bare Ru(0001) surface versus a methylated amorphous SiO2 surface used to model SiOCH, with 2.8 Si-CH3 and 1.4 OH per nm², initial uptake of RuO4 after the inhibitor 1,2,4-triazole (100 Pa; a layer with a one-molecule gap in each cell wherever it stays), precursor at 10 Pa by transition-state theory on r²SCAN+rVV10 (no better than guessing on published processes) (remark: this method missed its lab check on sticking probabilities; first steps on ideal surfaces, not a film's selectivity; one patch of a glass that a learned potential made; the slab may have a lower form; this approach missed its lab check on selectivity; uptake on Ru(0001) may be too high; uptake on SiOCH may be too low) -> log10 of the uptake rate on Ru(0001) over that on SiOCH (150 °C) 13.2, log10 of the uptake rate on Ru(0001) over that on SiOCH (250 °C) 11.5, log10 of the uptake rate on Ru(0001) over that on SiOCH (350 °C) 10.2